Relaxed structures from a DFT study of N on As's site at the As core of the 30° Shockley partial in BAs (F-43m)

They can include metastable forms and reference structures, such as a clean host or a free molecule. Learned potentials proposed many of the starting structures, and made any amorphous part.

The defect in the dipole's cell (As287B288N, charge -2), relaxed in r2SCAN:
576
Lattice="18.0959 -16.6167 0.8433 17.1672 16.6167 -0.6945 0 0 13.5337" pbc="T T T"
As 10.555 7.943 -0.266
B 12.527 8.632 -0.168
B 24.259 8.667 -0.212
B 14.55 3.09 -0.057
As 14.512 5.164 -0.113
As 20.397 5.184 -0.093
B 16.472 5.86 -0.092
B 22.335 5.888 -0.138
As 16.462 7.934 -0.105
As 22.321 7.954 -0.148
B 18.419 8.628 -0.1
As 12.547 10.717 -0.148
As 18.433 10.7 -0.078
B 14.524 11.397 -0.086
B 20.387 11.396 -0.096
As 18.503 2.414 -0.02
B 20.439 3.114 -0.047
As 14.576 13.473 -0.019
As 20.425 13.466 -0.039
B 16.552 14.167 0.004
B 12.675 0.316 0.079
B 18.585 0.341 0.065
B 22.654 -2.407 0.223
As 10.718 -0.405 0.156
B 10.911 -2.454 0.279
As 24.711 -5.857 0.38
B 9.015 -5.18 0.397
As 8.98 -3.098 0.397
As 26.688 -3.017 0.422
As 7.09 -5.897 0.499
B 26.683 -5.132 0.471
B 5.202 -2.465 0.617
As 5.411 -0.389 0.702
B 28.71 -2.373 0.774
B 3.459 0.329 0.783
As 34.783 -0.356 0.963
B 32.865 0.353 1.014
As 3.582 2.412 0.994
B 5.59 3.059 1.061
As 5.613 5.156 1.144
As 28.856 -0.292 1.154
B 29.115 3.19 1.294
As 29.138 5.24 1.32
B 7.586 5.848 1.319
B 25.25 5.923 1.441
As 25.238 7.974 1.446
B 9.567 8.657 1.39
As 9.619 2.343 1.508
As 27.181 2.527 1.486
As 11.554 5.157 1.499
As 23.32 5.201 1.539
As 13.514 7.939 1.54
As 21.431 2.424 1.645
B 11.584 3.073 1.571
B 23.357 3.133 1.582
As 17.464 5.172 1.609
B 13.52 5.858 1.56
B 19.412 5.866 1.599
As 19.395 7.934 1.587
B 15.48 8.628 1.583
B 21.341 8.627 1.558
As 15.496 10.705 1.607
As 21.344 10.689 1.579
B 17.461 11.395 1.623
B 21.527 0.351 1.728
As 15.562 2.407 1.657
B 17.509 3.101 1.657
As 17.505 13.47 1.684
B 19.463 14.164 1.673
B 17.759 -13.477 1.84
As 13.72 -0.364 1.78
As 19.594 -0.349 1.759
As 25.397 -0.292 1.753
B 15.657 0.336 1.755
As 15.799 -14.173 1.851
As 17.803 -11.405 1.904
B 19.767 -10.718 1.921
As 19.782 -8.642 1.948
B 15.866 -7.944 1.945
As 15.848 -5.876 1.933
B 17.796 -5.185 1.922
As 11.905 -3.14 1.948
As 17.748 -3.114 1.872
B 13.829 -2.434 1.885
B 19.693 -2.421 1.869
B 9.775 0.286 1.867
B 13.915 -10.695 1.956
As 13.918 -8.632 1.974
B 21.748 -7.956 1.991
As 21.739 -5.876 1.974
B 11.944 -5.203 1.989
B 23.701 -5.174 2.036
As 23.666 -3.093 1.965
B 25.619 -2.356 2.021
As 25.696 -8.668 2.14
B 10.019 -7.957 2.061
As 10.005 -5.9 2.059
As 27.679 -5.858 2.208
B 6.117 -5.245 2.224
B 8.049 -2.531 2.173
B 27.167 0.574 2.173
As 6.127 -3.196 2.27
B 29.665 -5.194 2.376
As 29.708 -3.112 2.449
B 31.713 -2.44 2.524
As 2.422 -0.36 2.47
B 0.49 0.345 2.527
B 6.254 0.317 2.47
As 8.056 -0.547 2.611
As 31.908 -0.353 2.691
B 30.031 0.352 2.774
As 6.538 2.375 2.784
As 30.083 2.457 2.926
B 28.166 5.934 3.031
B 8.569 3.023 3.102
B 26.207 3.293 3.138
As 8.574 5.13 3.062
As 26.206 5.298 3.13
As 10.552 7.947 3.119
B 10.55 5.848 3.154
B 22.339 5.876 3.245
As 22.32 7.938 3.236
B 12.527 8.635 3.217
B 24.265 8.628 3.173
As 12.544 10.722 3.239
As 12.62 2.394 3.305
As 24.324 2.463 3.278
B 14.569 3.1 3.329
B 20.444 3.108 3.335
As 14.522 5.172 3.271
As 20.399 5.177 3.289
B 16.478 5.864 3.292
As 16.463 7.936 3.279
B 18.418 8.626 3.283
As 18.427 10.698 3.305
B 14.521 11.4 3.302
B 20.379 11.387 3.287
As 20.409 13.458 3.341
B 18.603 0.341 3.442
B 24.359 0.371 3.391
As 18.507 2.412 3.361
As 14.568 13.477 3.372
B 16.543 14.168 3.394
As 18.716 -14.181 3.516
B 20.695 -13.489 3.537
As 16.666 -0.353 3.461
As 22.473 -0.335 3.459
B 12.776 0.324 3.475
B 14.852 -13.463 3.571
As 14.882 -11.394 3.627
As 20.742 -11.415 3.61
B 16.834 -10.708 3.607
As 16.843 -8.637 3.632
B 18.799 -7.949 3.636
As 18.783 -5.876 3.624
B 14.867 -5.188 3.625
B 20.739 -5.187 3.645
As 14.823 -3.119 3.578
As 20.692 -3.114 3.588
B 10.93 -2.467 3.648
B 16.759 -2.425 3.552
B 22.639 -2.406 3.61
As 10.867 -0.383 3.55
B 22.721 -10.742 3.67
As 22.738 -8.652 3.696
As 11 -8.635 3.737
B 12.945 -7.946 3.679
As 12.927 -5.886 3.669
B 24.709 -7.955 3.796
As 24.713 -5.857 3.763
B 9.051 -5.284 3.795
As 9.034 -3.254 3.793
As 26.703 -3.031 3.799
As 7.095 -5.937 3.883
B 26.689 -5.138 3.852
B 5.183 -2.467 3.992
B 27.23 0.569 3.997
B 28.738 -2.39 4.136
As 5.237 -0.368 4.116
B 3.349 0.345 4.201
As 34.764 -0.355 4.37
As 28.989 -0.315 4.415
B 32.838 0.351 4.423
As 3.551 2.427 4.386
B 5.556 3.105 4.462
As 5.597 5.182 4.539
B 29.134 3.2 4.645
As 27.213 2.52 4.716
As 29.144 5.247 4.695
B 7.582 5.85 4.704
B 9.565 8.66 4.776
As 9.64 2.352 4.889
As 11.561 5.162 4.881
As 23.317 5.199 4.934
B 13.526 5.861 4.943
B 25.249 5.919 4.857
As 13.516 7.94 4.924
As 25.24 7.965 4.855
B 21.341 8.623 4.939
As 25.523 -0.277 5.012
As 15.574 2.409 5.044
As 21.425 2.423 5.038
B 11.602 3.081 4.952
B 17.516 3.103 5.042
B 23.35 3.133 4.974
As 17.468 5.174 4.993
B 19.414 5.866 4.981
As 19.395 7.933 4.97
B 15.481 8.627 4.966
As 15.497 10.702 4.99
As 21.342 10.684 4.959
B 17.459 11.391 5.008
B 15.689 0.337 5.145
B 21.507 0.35 5.137
As 17.502 13.465 5.067
B 19.456 14.161 5.057
As 15.791 -14.173 5.242
B 17.753 -13.477 5.229
As 13.77 -0.363 5.175
As 19.581 -0.35 5.164
B 9.883 0.306 5.233
As 17.8 -11.404 5.289
B 13.92 -10.692 5.337
B 19.765 -10.716 5.305
As 19.782 -8.64 5.332
B 15.867 -7.943 5.329
As 15.849 -5.876 5.318
B 17.795 -5.186 5.307
As 11.919 -3.144 5.328
As 17.748 -3.115 5.259
As 23.679 -3.081 5.344
B 13.844 -2.436 5.266
B 19.691 -2.423 5.257
As 13.921 -8.632 5.359
B 21.748 -7.954 5.374
As 21.742 -5.872 5.356
B 11.951 -5.213 5.371
B 23.707 -5.167 5.417
B 25.645 -2.343 5.385
As 25.695 -8.666 5.524
B 10.029 -7.986 5.458
As 10.025 -5.947 5.46
B 8.067 -2.593 5.503
As 8.068 -0.568 5.503
As 27.675 -5.854 5.595
B 6.117 -5.252 5.597
As 6.123 -3.2 5.639
B 29.659 -5.187 5.766
As 29.695 -3.101 5.846
B 6.258 0.319 5.805
B 31.693 -2.432 5.917
As 2.384 -0.361 5.873
B 0.481 0.348 5.923
As 31.816 -0.34 6.108
B 29.863 0.387 6.197
As 6.542 2.38 6.153
As 30.034 2.471 6.317
As 8.575 5.129 6.443
B 28.175 5.915 6.423
B 8.577 3.021 6.483
B 26.268 3.122 6.512
As 26.241 5.206 6.511
B 10.552 5.847 6.536
As 10.553 7.945 6.502
B 22.334 5.881 6.63
As 22.319 7.943 6.62
B 12.528 8.634 6.599
B 24.259 8.647 6.554
As 12.546 10.718 6.62
B 24.508 0.383 6.74
As 12.626 2.397 6.69
As 18.503 2.413 6.75
As 24.346 2.444 6.655
B 14.573 3.102 6.713
B 20.439 3.111 6.722
As 14.524 5.174 6.655
As 20.395 5.18 6.675
B 16.48 5.865 6.677
As 16.464 7.937 6.663
B 18.42 8.626 6.667
As 18.429 10.698 6.689
B 14.523 11.398 6.683
B 20.381 11.387 6.669
As 20.413 13.459 6.72
As 22.553 -0.336 6.821
B 18.588 0.34 6.838
As 14.573 13.474 6.75
B 16.546 14.167 6.775
As 18.712 -14.178 6.905
B 20.685 -13.48 6.929
B 16.756 -2.426 6.939
As 10.895 -0.381 6.924
As 16.659 -0.354 6.861
B 12.793 0.326 6.851
B 14.831 -13.47 6.961
As 14.874 -11.398 7.014
As 20.737 -11.408 6.999
B 16.83 -10.711 6.994
As 16.842 -8.638 7.017
B 18.799 -7.95 7.021
As 18.785 -5.876 7.008
B 14.866 -5.19 7.012
B 20.743 -5.186 7.029
As 14.822 -3.121 6.967
As 20.699 -3.11 6.971
B 10.94 -2.465 7.017
B 22.653 -2.407 6.991
B 22.714 -10.729 7.063
As 10.999 -8.647 7.136
As 22.735 -8.646 7.085
B 12.943 -7.952 7.065
As 12.926 -5.889 7.058
As 24.71 -5.855 7.147
B 24.707 -7.954 7.181
B 9.054 -5.281 7.163
B 26.683 -5.131 7.239
As 9.045 -3.253 7.156
As 26.688 -3.017 7.189
As 7.094 -5.926 7.263
B 5.19 -2.471 7.366
B 28.71 -2.373 7.542
As 5.263 -0.373 7.487
B 3.363 0.342 7.574
As 34.776 -0.356 7.746
B 32.861 0.353 7.792
As 3.555 2.424 7.766
B 5.559 3.095 7.842
As 28.858 -0.292 7.922
As 5.599 5.176 7.921
B 29.116 3.19 8.065
As 29.139 5.24 8.094
B 7.582 5.847 8.087
B 25.25 5.924 8.212
As 25.239 7.975 8.22
B 9.566 8.656 8.159
As 9.639 2.347 8.271
As 27.181 2.528 8.255
B 11.596 3.081 8.335
As 11.559 5.16 8.264
As 23.32 5.202 8.309
B 13.523 5.861 8.327
As 13.515 7.941 8.308
B 21.343 8.628 8.324
As 21.348 10.691 8.341
As 8.062 -0.554 8.421
As 15.565 2.407 8.433
As 21.431 2.424 8.414
B 17.511 3.102 8.429
B 23.357 3.133 8.351
As 17.465 5.173 8.379
B 19.413 5.867 8.367
As 19.397 7.935 8.355
B 15.481 8.629 8.351
As 15.497 10.706 8.375
B 17.462 11.395 8.392
B 19.467 14.164 8.44
As 19.594 -0.349 8.532
As 25.397 -0.292 8.52
B 15.663 0.336 8.544
B 21.527 0.351 8.498
As 17.507 13.47 8.452
As 15.797 -14.173 8.623
B 17.756 -13.476 8.615
As 17.748 -3.114 8.644
B 19.693 -2.422 8.639
As 13.728 -0.364 8.582
B 9.874 0.294 8.573
As 17.802 -11.404 8.676
B 13.916 -10.695 8.727
B 19.766 -10.717 8.695
As 13.919 -8.632 8.746
As 19.782 -8.642 8.719
B 15.867 -7.944 8.715
As 15.848 -5.875 8.704
As 21.739 -5.876 8.744
B 17.796 -5.186 8.692
As 11.91 -3.139 8.712
As 23.666 -3.093 8.733
B 13.834 -2.434 8.651
B 10.02 -7.956 8.85
B 21.747 -7.957 8.763
B 11.945 -5.202 8.755
B 23.7 -5.174 8.804
B 8.074 -2.536 8.837
B 25.619 -2.356 8.789
As 25.695 -8.668 8.907
As 10.007 -5.899 8.86
B 27.167 0.574 8.94
As 27.678 -5.858 8.976
B 6.124 -5.242 8.976
As 6.144 -3.193 9.009
B 29.664 -5.194 9.144
As 29.707 -3.113 9.218
B 6.361 0.297 9.166
B 31.712 -2.44 9.294
As 2.429 -0.362 9.273
B 0.496 0.344 9.32
As 31.907 -0.354 9.466
B 30.03 0.351 9.546
As 6.554 2.362 9.521
As 30.083 2.456 9.696
As 8.572 5.122 9.824
B 28.165 5.939 9.807
B 8.558 3.012 9.861
B 26.207 3.295 9.907
As 26.205 5.301 9.901
B 10.545 5.84 9.919
As 10.551 7.941 9.887
B 24.267 8.65 9.941
As 24.325 2.464 10.046
As 14.514 5.166 10.039
B 22.342 5.885 10.013
As 16.463 7.935 10.046
As 22.325 7.951 10.004
B 12.524 8.632 9.985
As 12.544 10.72 10.007
As 12.597 2.381 10.077
As 18.508 2.414 10.132
B 14.554 3.092 10.099
B 20.445 3.111 10.104
As 20.401 5.182 10.058
B 16.473 5.862 10.061
B 18.42 8.629 10.05
As 18.435 10.701 10.072
B 14.521 11.399 10.07
B 20.389 11.395 10.05
As 14.571 13.476 10.14
As 20.431 13.464 10.098
As 16.662 -0.352 10.243
As 22.475 -0.335 10.227
B 18.601 0.342 10.218
B 24.36 0.372 10.158
B 16.548 14.167 10.164
As 18.718 -14.181 10.293
B 14.852 -13.463 10.342
B 20.699 -13.491 10.32
B 16.753 -2.423 10.323
As 10.732 -0.396 10.337
B 12.691 0.316 10.261
As 14.883 -11.394 10.397
As 20.743 -11.417 10.386
B 16.834 -10.708 10.378
As 16.844 -8.637 10.401
B 12.941 -7.939 10.45
B 18.799 -7.949 10.406
As 12.921 -5.877 10.442
As 18.784 -5.877 10.393
B 14.863 -5.185 10.396
B 20.739 -5.187 10.414
As 14.814 -3.116 10.351
As 20.693 -3.114 10.357
B 10.918 -2.452 10.389
B 22.64 -2.406 10.378
B 22.723 -10.746 10.454
As 22.739 -8.655 10.472
As 10.997 -8.627 10.519
As 24.713 -5.859 10.53
B 24.709 -7.957 10.565
B 9.02 -5.181 10.572
B 26.689 -5.139 10.62
As 8.992 -3.098 10.566
As 26.702 -3.032 10.566
As 7.096 -5.904 10.651
B 5.212 -2.47 10.735
B 27.229 0.569 10.765
B 28.736 -2.39 10.903
As 5.427 -0.404 10.874
B 3.479 0.326 10.97
As 34.77 -0.356 11.148
As 28.986 -0.316 11.183
B 32.842 0.35 11.198
As 3.589 2.411 11.155
B 5.598 3.054 11.24
As 5.616 5.151 11.315
B 29.134 3.199 11.412
As 27.213 2.519 11.484
As 29.144 5.245 11.463
B 7.589 5.845 11.472
B 9.566 8.658 11.543
As 11.529 5.122 11.648
B 25.248 5.93 11.624
As 25.237 7.982 11.623
As 9.535 2.254 11.654
B 11.539 3.014 11.718
B 23.352 3.137 11.741
As 23.318 5.205 11.701
B 13.505 5.838 11.709
B 19.416 5.873 11.748
As 13.506 7.926 11.69
As 19.403 7.946 11.737
B 15.476 8.62 11.733
B 21.353 8.648 11.706
As 21.365 10.722 11.725
As 25.524 -0.277 11.779
As 15.562 2.408 11.812
As 21.427 2.425 11.805
B 17.51 3.104 11.81
As 17.466 5.176 11.76
As 15.497 10.698 11.757
B 17.463 11.391 11.774
As 17.516 13.466 11.833
B 19.48 14.16 11.82
As 13.709 -0.361 11.949
As 19.584 -0.348 11.931
B 15.652 0.337 11.917
B 21.509 0.351 11.904
As 15.794 -14.174 12.012
B 17.757 -13.478 12.001
As 17.746 -3.114 12.027
B 13.818 -2.43 12.036
B 19.69 -2.421 12.025
B 9.417 0.095 12.039
As 17.802 -11.405 12.059
B 13.919 -10.69 12.104
B 19.768 -10.718 12.077
As 13.92 -8.629 12.126
As 19.783 -8.642 12.101
B 21.75 -7.955 12.144
B 15.867 -7.942 12.097
As 15.847 -5.874 12.086
As 21.743 -5.872 12.125
B 11.936 -5.189 12.14
B 17.795 -5.185 12.075
As 11.886 -3.123 12.098
As 23.68 -3.082 12.111
B 10.014 -7.943 12.228
As 9.996 -5.881 12.231
B 23.708 -5.168 12.184
B 25.645 -2.344 12.152
As 25.696 -8.67 12.291
B 8.05 -2.14 12.285
N 8.066 -0.589 12.283
As 27.675 -5.856 12.362
B 6.152 -5.186 12.365
As 6.167 -3.104 12.408
B 29.658 -5.188 12.533
B 6.728 0.109 12.523
As 29.695 -3.102 12.612
As 2.453 -0.365 12.63
B 31.694 -2.433 12.684
B 0.525 0.344 12.683
As 31.812 -0.34 12.874
As 6.631 2.29 12.919
B 29.861 0.386 12.963
As 30.034 2.469 13.083
As 8.582 5.133 13.212
B 28.173 5.92 13.182
B 8.577 3.041 13.251
B 26.267 3.124 13.277
As 26.241 5.209 13.274
B 10.549 5.846 13.303
As 24.346 2.445 13.42
B 24.509 0.384 13.506
As 12.589 2.38 13.453
As 16.653 -0.352 13.618
As 22.556 -0.336 13.587
As 18.729 -14.182 13.669
B 14.83 -13.469 13.727
B 20.707 -13.492 13.693
As 14.811 -3.119 13.73
As 20.7 -3.109 13.736
B 16.749 -2.424 13.703
As 14.874 -11.397 13.779
As 20.747 -11.417 13.764
B 16.83 -10.71 13.759
B 22.724 -10.742 13.828
As 16.842 -8.637 13.783
B 12.94 -7.945 13.829
B 18.799 -7.949 13.787
As 12.919 -5.881 13.82
As 18.786 -5.875 13.774
B 14.861 -5.187 13.776
B 20.743 -5.185 13.795
As 22.739 -8.653 13.85
As 10.995 -8.639 13.891
B 24.709 -7.956 13.947
